Calculated properties

According to DFT-r2SCAN, cubic As1 B1 (F-43m) (in shear on (110) along [1-10], other stresses relaxed) (remark: this method missed its lab check; another distortion may set in much earlier) has a theoretical strength in shear τth (first local maximum of the Cauchy stress) of 25.6 GPa and a ratio of ideal shear strength to shear modulus of 0.231.